First-principles data

MgH2Se2O8 [#14], (001) surface plane, terminated by half a layer of Mg, with O beneath, from the bulk band edges by r²SCAN -> IP 9.2 eV